Calculated properties

CaAuZn2Pb intermetallic [I4mm] / rMS-RPBEl / near-Fermi-level density of states (DOS, window half-width ≈ 0.2 eV) 0.434 states/eV per atom
L12 Co3Ti / SOGGA / near-Fermi-level density of states (DOS, window half-width ≈ 0.2 eV) 1.324 states/eV per atom / average v_F 2.306 10⁵ m/s / spin polarization near the Fermi level -42.54 % / maximum local spin moment 0.932 Bohr magnetons
FeCu2Sn4 intermetallic [I4/mmm] / r2SCAN+rVV10 / near-Fermi-level density of states (DOS, window half-width ≈ 0.2 eV) 0.379 states/eV per atom
SrMg2In [F-43m] / DFT (r2SCAN) (remark: doubtful) / near-Fermi-level density of states (DOS, window half-width ≈ 0.2 eV) 0.381 states/eV per atom / average v_F 7.667 10⁵ m/s
Sc3Pd2Pt intermetallic [P4/mmm] / DFT-PBEsol / near-Fermi-level density of states (DOS, window half-width ≈ 0.2 eV) 0.631 states/eV per atom / ħω_p (directional average) 6.409 eV / ħω_p,ab 6.421 eV / c-axis unscreened plasma energy 6.385 eV / orientation-averaged ρλ product 8.039 10⁻¹⁶ Ω m² / (ρλ)_ab 7.956 10⁻¹⁶ Ω m²
MoPd3 intermetallic [R-3m], +6.75% shear strain between [1-100] and [11-20] / OFR2 / near-Fermi-level density of states (DOS, window half-width ≈ 0.2 eV) 0.956 states/eV per atom / average v_F 4.135 10⁵ m/s / strain energy E_s 9.497 meV/atom / σ_shear 3.477 GPa
W3NbC4 (tungsten niobium carbide) [P-6m2] / WC / near-Fermi-level density of states (DOS, window half-width ≈ 0.2 eV) 0.317 states/eV per atom
Cd2Ge (cadmium germanide) [Fm-3m] / DFT-PBEsol / near-Fermi-level density of states (DOS, window half-width ≈ 0.2 eV) 0.247 states/eV per atom / average v_F 9.458 10⁵ m/s / modulus of rigidity (Hill average) 11.10 GPa / isotropic Young's modulus in the Voigt–Reuss–Hill (VRH) scheme 31.25 GPa / stiffness matrix element C11 68.78 GPa / stiffness matrix element C12 50.09 GPa
Cd4LaY intermetallic [F-43m] / DFT (LDA) / near-Fermi-level density of states (DOS, window half-width ≈ 0.2 eV) 0.845 states/eV per atom
V2GeN [P63/mmc], on the lattice of Ti2GeN / hybrid DFT (HSE06) / near-Fermi-level density of states (DOS, window half-width ≈ 0.2 eV) 0.647 states/eV per atom
BaMgZnAl intermetallic [F-43m], at 1.5 GPa / WC / near-Fermi-level density of states (DOS, window half-width ≈ 0.2 eV) 0.455 states/eV per atom / average v_F 6.893 10⁵ m/s
Ta2V2C3 [R3m], on the lattice of Ta2Nb2C3 / hybrid DFT (HSE06) / near-Fermi-level density of states (DOS, window half-width ≈ 0.2 eV) 0.256 states/eV per atom